DFT results

| Compound | Space group | Case | Theory | Remark | Relaxation volume (charge 0) [Å³] | Slope of the formation energy with tensile biaxial strain in the (001) plane (charge 0) [meV/%] | Slope of the formation energy with tensile strain under uniaxial stress along [100] (charge 0) [meV/%] |
|---|---|---|---|---|---|---|---|
| monoclinic HfO₄Zr | Pc, no. 7 | Zn atom occupying a Hf lattice site (ZnHf), ordered alloy, ground-state structure in each charge state | DD-r2SCAN | a doubtful state; not checked against measurements | 4.0 | -4 | 36 |